Calculated properties

| formula | space group | method | result |
|---|---|---|---|
| chalcopyrite cadmium silicon arsenide(102) slab | - | r2SCAN | surface formation energy 0.65 J/m^2 |
| tetragonal Y<sub>3</sub>GeTaCl<sub>5</sub> | I-4m2, #119 | r²SCAN+rVV10 | ΔE<sub>f</sub> -1.70 eV per atom |
| Cu3AsP | P-3m1 | r²SCAN+rVV10 | crystal density 6.59 g/cc; formation energy with respect to competing phases 11 meV atom⁻¹; cohesive energy E<sub>c</sub> 3.86 eV per atom; DOS at E<sub>F</sub> 0.36 per eV per atom |
| orthorhombic GaGeSb | Imm2, #44 | r²SCAN+rVV10 | crystal density 5.52 g/cc; cohesive energy E<sub>c</sub> 3.39 eV per atom |
| trigonal Ca(BrO<sub>3</sub>)<sub>2</sub> | P-3, #147 | r²SCAN+rVV10 | shear modulus 19 GPa; tensile modulus 48 GPa |
| V2(SO4)3 | R-3 | r²SCAN+U | average volume per atom 12.9 Å3/atom |
| triclinic Cr<sub>5</sub>VO<sub>10</sub> | P-1, #2 | r²SCAN+U | maximum magnetic moment on an individual atom 2.29 Bohr magnetons; net magnetization 0.00 T; energetic preference for ferromagnetism over the lowest-lying alternative ordering -6.4 meV per magnetic atom |
| rhombohedral Ba<sub>5</sub>Pb<sub>2</sub>Te<sub>4</sub> | R-3m, #166 | HSE06 with spin-orbit coupling | minimum direct gap minus fundamental gap from HSE06 with spin-orbit coupling 0.05 eV; SOC-induced band gap narrowing (HSE06) -0.46 eV; band gap calculated using HSE06 without spin–orbit coupling 0.00 eV |